Computed values

| compound | case | method | remark | result |
|---|---|---|---|---|
| amorphous Si₃N₄, surface groups: 4.3 NH₂/nm² + 4.3 NH/nm² | reaction Ru(chd)(CO)3 → Ru(chd)(CO)2* + CO (Ru(chd)(CO)3 = tricarbonyl(1,3-cyclohexadiene)ruthenium) at a full inhibitor layer of acetylacetone (enol) (bound by Hacac + NH2* → C5H7O2* + NH3; 3.4 per nm²), less one molecule per cell,, 1.16 nm² cell | rev-vdW-DF2//r2SCAN+rVV10 | not checked against measurements; a lower path may exist; from a constrained structure, not a true saddle; its edge-sharing tetrahedra may be unusually reactive; one patch of a glass that a learned potential made; the slab has a lower form | saddle-point energy relative to the isolated reactants 1.79 eV; surface reaction barrier starting from the adsorbed state 2.47 eV; shift of the transition-state energy by the inhibitor, inhibited less uninhibited surface, each at its best site 0.90 eV |
| a-SiO₂ (4.1 OH/nm²) | reaction [C8H10O2Si]H* + RuO4 → [C8H10O2Si]ORuO2(OH)* at a full inhibitor layer of trimethoxy(phenyl)silane (bound by SiPh(OMe)3 + H* → SiC8H11O2* + CH4O; 2.1 per nm²), less one molecule per cell,, 1.45 nm² cell | HSE06-D3(BJ)//r2SCAN+rVV10 | not checked against measurements; a lower path may exist; its electronic state is in doubt; one patch of a glass that a learned potential made; the reference layer relaxed to a lower form; the slab has a lower form | saddle-point energy relative to the isolated reactants 0.50 eV; surface reaction barrier starting from the adsorbed state 1.18 eV |
| pristine W(110) | reaction HfCp(OMe)3 → C8H13HfO3* + H* (by C-H scission; HfCp(OMe)3 = (cyclopentadienyl)trimethoxohafnium) at a full inhibitor layer of acetic acid (bound by AcOH → C2H3O2* + ½ H2; 7.4 per nm²), less one molecule per cell,, 1.48 nm² cell | optB88-vdW//r2SCAN+rVV10 | not checked against measurements | saddle-point energy relative to the isolated reactants 1.40 eV; surface reaction barrier starting from the adsorbed state 1.89 eV; shift of the transition-state energy by the inhibitor, inhibited less uninhibited surface, each at its best site 3.84 eV |
| bare Ru(0001) | reaction Ru(dmbd)(CO)3 → C9H9O3Ru* + H* (by C-H scission; Ru(dmbd)(CO)3 = tricarbonyl(2,3-dimethylbutadiene)ruthenium) at a full inhibitor layer of (dimethylamino)trimethylsilane (bound by SiMe3(NMe2) → SiC5H14N* + ½ H2; 1.9 per nm²), 1.57 nm² cell | rev-vdW-DF2//r2SCAN+rVV10 | not checked against measurements; the inhibitors move aside, over an unknown barrier | saddle-point energy relative to the isolated reactants 0.90 eV; surface reaction barrier starting from the adsorbed state 1.35 eV; shift of the transition-state energy by the inhibitor, inhibited less uninhibited surface, each at its best site 4.08 eV; energy of the adsorbed products relative to the separated reactants 0.14 eV |
| a-HfO₂ (6.7 OH/nm²) | reaction [C2H3O2]* + HfCp2Me2 → Me* + [C2H3O2]Hf(C5H5)2Me* (HfCp2Me2 = bis(cyclopentadienyl)dimethylhafnium) at a full inhibitor layer of acetic acid (bound by AcOH + OH* → C2H3O2* + H2O; 6.7 per nm²), 1.19 nm² cell | rev-vdW-DF2//r2SCAN+rVV10 | not checked against measurements; from a constrained structure, not a true saddle; one patch of a glass that a learned potential made | saddle-point energy relative to the isolated reactants 1.16 eV; surface reaction barrier starting from the adsorbed state 1.87 eV |
| bare Mo(110) | reaction Mo(CO)6 → Mo(CO)5* + CO* at a full inhibitor layer of trimethylamine (bound by NMe3 → C3H8N* + ½ H2; 3.3 per nm²), less one molecule per cell,, 1.54 nm² cell | optB88-vdW//r2SCAN+rVV10 | not checked against measurements; from a constrained structure, not a true saddle; the inhibitors move aside, over an unknown barrier | saddle-point energy relative to the isolated reactants -3.94 eV; shift of the transition-state energy by the inhibitor, inhibited less uninhibited surface, each at its best site 0.38 eV |
| amorphous Al2O3 with 7.2 OH per nm² | reaction MoCl5 → MoCl4* + Cl* at a full inhibitor layer of methanethiol (bound by MeSH + OH* → CH3S* + H2O; 4.5 per nm²), 1.11 nm² cell | HSE06-D3(BJ)//r2SCAN+rVV10 | not checked against measurements; from a constrained structure, not a true saddle; one patch of a glass that a learned potential made; the slab has a lower form | saddle-point energy relative to the isolated reactants -0.02 eV; surface reaction barrier starting from the adsorbed state 1.65 eV; shift of the transition-state energy by the inhibitor, inhibited less uninhibited surface, each at its best site 1.94 eV |
| amorphous TiO2 with 4.1 OH per nm² | reaction O-H* + MoCl5 → O-MoCl4* + HCl at a full inhibitor layer of bis(dimethylamino)dimethylsilane (bound by SiMe2(NMe2)2 + H* → SiC4H12N* + C2H7N; 2.0 per nm²), less one molecule per cell,, 1.46 nm² cell | rev-vdW-DF2//r2SCAN+rVV10 | not checked against measurements; one patch of a glass that a learned potential made | saddle-point energy relative to the isolated reactants -0.36 eV; surface reaction barrier starting from the adsorbed state 0.90 eV; shift of the transition-state energy by the inhibitor, inhibited less uninhibited surface, each at its best site 0.35 eV; energy of the adsorbed products relative to the separated reactants -1.18 eV; ΔEr for non-interacting reactants going to non-interacting products -0.82 eV |
| pristine Cu(111) | reaction [C5H7O2]* + Hf(NEtMe)4 → NEtMe* + [C5H7O2]Hf(NEtMe)3* (Hf(NEtMe)4 = tetrakis(ethylmethylamido)hafnium) at a full inhibitor layer of acetylacetone (enol) (bound by Hacac → C5H7O2* + ½ H2; 2.7 per nm²), 1.48 nm² cell | optB88-vdW//r2SCAN+rVV10 | not checked against measurements; from a constrained structure, not a true saddle | saddle-point energy relative to the isolated reactants -0.45 eV; surface reaction barrier starting from the adsorbed state 0.95 eV |